Calculated properties

| formula | symmetry | functional | result |
|---|---|---|---|
| GaAlN2 | I-42d | r2SCAN | energy separation ΔE to the next valence band 0.00 eV |
| Pt3Au | Pm-3m | r2SCAN | nearest-neighbour bond length d(Pt–Au) 2.82 Å; NN Pt–Pt separation 2.82 Å |